DFT results

Compound, Case, Method, Remark, Gallium-71 quadrupolar coupling C_Q [MHz]
low-density amorphous InGaZnO₄ (5.24 g/cm³), "Ga atom (bonded to 4 O; 2.76 Å from the defect) at an O vacancy (charge +2; the missing O was bonded to 1 In, 1 Ga and 2 Zn; nearest metals In at 2.3 Å, Zn at 2.4 Å, Zn at 2.5 Å, Ga at 2.8 Å and Zn at 3.4 Å)", HSE06 on r2SCAN geometries, such values missed their lab check; a learned potential made the glass, -27.9